Calculated properties

According to DFT-r2SCAN, Pd4ScCa3 in P4/mmm has an imaginary part of the interband dielectric function at 3 eV of 5.0 and an imaginary part of the interband dielectric function at 5 eV of 6.7.
According to DFT-r2SCAN, Y3AlN in Pm-3m has an imaginary part of the interband dielectric function at 3 eV of 9.5 and an imaginary part of the interband dielectric function at 5 eV of 5.7.
At the DFT-r2SCAN level, Ga5ZnIr6 in Immm shows an imaginary part of the interband dielectric function at 0.5 eV of 12, an imaginary part of the interband dielectric function at 0.75 eV of 16, an imaginary part of the interband dielectric function at 1 eV of 23, an imaginary part of the interband dielectric function at 1.25 eV of 23, an imaginary part of the interband dielectric function at 1.5 eV of 20 and an imaginary part of the interband dielectric function at 2 eV of 17.
At the r2SCAN+rVV10 level, NbBS in P-3m1 shows an imaginary part of the interband dielectric function at 0.5 eV of 29, an imaginary part of the interband dielectric function at 0.75 eV of 31, an imaginary part of the interband dielectric function at 1 eV of 18, an imaginary part of the interband dielectric function at 1.25 eV of 8.8, an imaginary part of the interband dielectric function at 1.5 eV of 8.1 and an imaginary part of the interband dielectric function at 2 eV of 10.
At the DFT-r2SCAN level, Y5ZrRh6 in Immm shows an imaginary part of the interband dielectric function at 3 eV of 9.6 and an imaginary part of the interband dielectric function at 5 eV of 8.9.
According to DFT-r2SCAN, PdIrLa2 in P2_1/m has an imaginary part of the interband dielectric function at 0.5 eV of 26, an imaginary part of the interband dielectric function at 0.75 eV of 20, an imaginary part of the interband dielectric function at 1 eV of 19, an imaginary part of the interband dielectric function at 1.25 eV of 19, an imaginary part of the interband dielectric function at 1.5 eV of 18 and an imaginary part of the interband dielectric function at 2 eV of 21.
At the DFT-r2SCAN level, InAu in Pnma shows an imaginary part of the interband dielectric function at 0.5 eV of 103, an imaginary part of the interband dielectric function at 0.75 eV of 78, an imaginary part of the interband dielectric function at 1 eV of 52, an imaginary part of the interband dielectric function at 1.25 eV of 42, an imaginary part of the interband dielectric function at 1.5 eV of 36 and an imaginary part of the interband dielectric function at 2 eV of 20.
According to DFT-r2SCAN, Y4Cu2AgAl in R-3m has an imaginary part of the interband dielectric function at 3 eV of 10 and an imaginary part of the interband dielectric function at 5 eV of 6.0.
According to DFT-r2SCAN, NiTaB3 in Cmcm has an imaginary part of the interband dielectric function at 3 eV of 16 and an imaginary part of the interband dielectric function at 5 eV of 9.9.
According to DFT-r2SCAN, Rh3WTi4 in P4/mmm has an imaginary part of the interband dielectric function at 3 eV of 17 and an imaginary part of the interband dielectric function at 5 eV of 12.
At the DFT-r2SCAN level, Pt5Ca2Si2 in P4/mmm shows an imaginary part of the interband dielectric function at 3 eV of 11 and an imaginary part of the interband dielectric function at 5 eV of 5.7.
At the DFT-r2SCAN level, Al11PdCa in C2/m shows an imaginary part of the interband dielectric function at 3 eV of 12 and an imaginary part of the interband dielectric function at 5 eV of 3.7.